Calculated properties

Cu2La, (110)-oriented film, about 13 Å thick, with Au for the outermost Cu
functional: r2SCAN
density of states within about 0.2 eV of the Fermi level: 0.673 states/eV per atom

(110)-oriented AlRu2Ta3 surface (space group P4/mmm), 8.4 Å film
functional: HSE12s+SOC
density of states within about 0.2 eV of the Fermi level: 0.472 states/eV per atom

(001)-oriented elemental rubidium surface (space group I4/mmm), 16.0 Å film
functional: WC
remark: doubtful
density of states within about 0.2 eV of the Fermi level: 0.887 states/eV per atom

SnRu2Mg2, (100)-oriented film, about 10 Å thick (on the ordered crystal's own axes), with Cd for the outermost Mg
functional: r2SCAN
remark: doubtful: the cells may be in different spin or electronic states, so their differences needn't come from the stated change
density of states within about 0.2 eV of the Fermi level: 0.606 states/eV per atom